* 4H-SiC (#186), Nb dopant on a Si site (Nb_{Si}), 4H polytype, quasi-cubic (k) Si site, neutral, 1 unpaired electron, 1e20 defects/cm³, averaged over directions: r²SCAN + T-matrix and Boltzmann transport (remark: this method missed its lab check; leaves out scattering by the defect's spin or reorientation; rough, as its electronic state depends on the k-points; the force constants are rough) κ_L (300 K, defect mass perturbation only) 195 W/(m·K), lattice thermal conductivity κ_L at 300 K including only the force-constant perturbation of the defect 210 W/(m·K)